Calculated properties

Na4Li2ZnGa2 in Cm | PBEsol | mean distance from Na to its 10 nearest neighbours 3.241 Å | mean distance from Li to its 10 nearest neighbours 3.207 Å